DFT results

At the Boltzmann equation in the hybrid HSE06 level, VOF in I4/m (temperature: 300) shows a mode-averaged relative phonon linewidth ⟨Γ/ω⟩ (HSE06 + BTE, 300 K) of 1.15 % and a proportion of lattice thermal conductivity due to interband phonon tunnelling at 300 K (Boltzmann transport, HSE06) of 2.16 %.

According to Boltzmann equation in the hybrid HSE06, Cs6Cu2SeSi2Te7 in Pm, monoclinic has a mode-averaged relative phonon linewidth ⟨Γ/ω⟩ (HSE06 + BTE, 300 K) of 9.85 %.